formula	space group	case	theory	remark	result
Zn2GeSiAs4	I-42m	-	r2SCAN meta-GGA	-	length of lattice vector a 5.564 Å; cell length c 11.35 Å; mass density 5.019 g cm⁻³; ⟨d_NN⟩ 2.407 Å; avg. distance from Zn to its 4 NNs 2.421 Å
Sn2CGe	P63mc	-	r2SCAN meta-GGA	-	heat of formation 0.65 eV per atom
Cu2ZnIn2Se2S3	Cm	-	DFT (PBEsol)	-	shear sound speed (polycrystalline) 2.242 km s⁻¹; Debye characteristic temperature from elastic data 268.5 K
Cd4SSeTe2	P3m1	-	r2SCAN meta-GGA	without LO-TO splitting	top zone-centre optical mode 268 1/cm
Ta3W2Ru	P4/mmm	-	SevenNet-0 (machine-learned potential)	-	heat of formation -0.26 eV per atom
In4GaAl3P8	I-4m2	-	DFT-LDA	doubtful: it includes the strain energy of another functional's geometry	heat of formation -0.37 eV per atom
Sr2Fe2OSe2F2	I4/mmm	pressure: 12 GPa	MACE-MPA-0 (machine-learned potential)	-	softest optical mode frequency at q = 0 (negative if unstable) 84.71 1/cm
YZrSn4	F-43m	-	HSE06 hybrid DFT	-	heat of formation 0.06 eV per atom
hafnium orthosilicate	P-421m	-	DFT (PBEsol)	-	softest optical mode frequency at q = 0 (negative if unstable) 78.34 1/cm
Au2AgPdIn2	P-4m2	-	PBEsol+SOC	-	DOS near E_F (about ±0.2 eV) 0.405 states/eV per atom
InAl2PAs2	Cm	-	HISS	-	theoretical energy gap 2.19 eV
SrSn3O4	P-62c	-	HSE06 hybrid DFT	-	heat of formation -1.66 eV per atom